Calculated properties

Crystal  Space group  System  Functional  Result
hexagonal Sc3Ir2CoSn3  P-62m, #189  -  PBEsol  DOS within ~0.4 eV of EF 0.598 states/eV per atom; spin polarisation near the Fermi level -4.22 %; maximum local spin moment 0.156 μ_B
triclinic Sn2Si5C6Ge  P1, #1  -  HSE06  DOS within ~0.4 eV of EF 0.083 states/eV per atom
Heusler FeCo2Ge  Fm-3m  As substituting for Fe, 1 in 8  r²SCAN+rVV10  DOS within ~0.4 eV of EF 0.280 states/eV per atom; spin polarisation near the Fermi level 9.48 %; net spin magnetisation per cell 45 μ_B; maximum local spin moment 3.161 μ_B
orthorhombic Ba2ScPd4Sb3  C222, #21  Rb atom occupying a Ba lattice site, 1 out of 6  PBEsol  DOS within ~0.4 eV of EF 0.556 states/eV per atom